Simulation summary

| crystal | space group | case | theory | remark | result |
|---|---|---|---|---|---|
| Na4TlCl4Br | R-3m | - | PET-OMAD-S (machine-learned potential) | - | lowest optical-branch frequency at the BZ center (negative for an imaginary mode) 32.02 cm^-1 |
| Pb3SeTe2 | P-3m1 | (10-10) surface, 15.5 Å film | HSEsol | - | calculated minimum direct energy gap 0.906 eV |
| AuCrS2 | R-3m | neutral O in an interstitial position, relative to the pure elements, supercell of 28 atoms | r2SCAN | doubtful: it includes the strain energy of another functional's geometry | defect formation energy 1.04 eV |
| CSi$_{2}$ | P$\bar{3}$m1, No. 164 | (10$\bar{1}$0) surface, 11.1 Å slab | PBEsol | - | density of electronic states g(E) within roughly 0.2 eV on either side of the Fermi level 0.218 states/eV per atom |